Simulation summary

The reaction [C2H3O2]* + HfCp2Cl2 → Cl* + [C2H3O2]Hf(C5H5)2Cl (HfCp2Cl2 = dichlorobis(cyclopentadienyl)hafnium) at a full inhibitor layer of acetic acid (bound by AcOH + NH2* → C2H3O2* + NH3; 4.3 per nm²), less one molecule per cell, on amorphous Si3N4 with 4.3 NH2 and 4.3 NH per nm² (1.16 nm² cell) was studied in optB88-vdW//r2SCAN+rVV10 (remark: not checked against measurements; its edge-sharing tetrahedra may be unusually reactive; one patch of a glass that a learned potential made; the slab has a lower form), where its transition-state energy (relative to the separated reactants) equals 1.26 eV, its activation barrier (from the adsorbed state) equals 2.51 eV, its reaction energy (from the separated reactants to the adsorbed products) equals -0.72 eV and its reaction energy (from the separated reactants to the separated products) equals 0.34 eV. The reaction [C4H10O3Si]H* + Ru(EtCp)2 → [C4H10O3Si]Ru(EtCp)* + EtCpH (Ru(EtCp)2 = bis(ethylcyclopentadienyl)ruthenium) at a full inhibitor layer of butyltrihydroxysilane (bound by Si(nBu)(OH)3 → SiC4H11O3* + H*; 2.8 per nm²) on methylated a-SiO2 representing SiOCH, with surface densities of 2.8 nm⁻² for Si-CH3 and 1.4 nm⁻² for OH (lateral cell area 1.45 nm², under 10 Pa of gas) was studied in transition-state theory on optB88-vdW//r2SCAN+rVV10 (remark: not checked against measurements; one patch of a glass that a learned potential made; the slab may have a lower form; with estimated vibrations), where its log10 of the net rate per site in s⁻¹, ignoring competing reactions (150 °C) equals -17.6, its log10 of the net rate per site in s⁻¹, ignoring competing reactions (250 °C) equals -13.5 and its log10 of the net rate per site in s⁻¹, ignoring competing reactions (350 °C) equals -11.2. Within one-shot HSE06 on r2SCAN+rVV10 orbitals and geometries, a free-standing (-111) film of 2 cation layers cut from monoclinic (P21/c) HfO2 (with 4 × (O replaced by 2 F) on each face per 44 Å² cell) (remark: not checked against measurements; it may have no barrier to the lower form; only metastable; the k-mesh can miss a band edge) is found to have an ionisation energy (mean of both faces) of 10.85 eV, an electron affinity (mean of both faces) of 4.06 eV and a calculated band gap (counting any surface states) of 6.79 eV. the gas-phase reaction Ta(NMe2)5 + H2O → Ta(NMe2)4(OH) + HNMe2 was studied in transition-state theory on r2SCAN-D4//PBE0-D3(BJ) (remark: not checked against measurements; the reactants first form a complex; the barrier from the reactants' complex may be much higher), where its log10 of the rate per molecule in s⁻¹ under 100 Pa of the co-reactant (200 °C) equals 3.3, its log10 of the rate per molecule in s⁻¹ under 100 Pa of the co-reactant (300 °C) equals 3.0 and its log10 of the rate per molecule in s⁻¹ under 100 Pa of the co-reactant (400 °C) equals 2.8.